Simulation summary

## monoclinic Sr3Ta2O8 (C2/c, #15)
DFT-r2SCAN results
density: 6.29 g/cm³
energy above competing phases: 68 meV/atom
cohesive energy: 6.63 eV/atom

## monoclinic Ca2Pd2Ga (C2/c, #15)
r²SCAN+rVV10 results
density: 5.74 g/cm³
energy above competing phases: -35 meV/atom
cohesive energy: 4.05 eV/atom
states at Fermi level: 0.23 per eV per atom

## hexagonal TlSc4S3 (P63/mmc, #194)
DFT-r2SCAN results
density: 5.14 g/cm³
energy above competing phases: 3 meV/atom
cohesive energy: 5.08 eV/atom
states at Fermi level: 0.52 per eV per atom

## tetragonal Nb5Ga2Sb (I4/mcm, #140)
DFT-r2SCAN results
density: 8.53 g/cm³
energy above competing phases: -13 meV/atom
cohesive energy: 5.48 eV/atom
states at Fermi level: 0.21 per eV per atom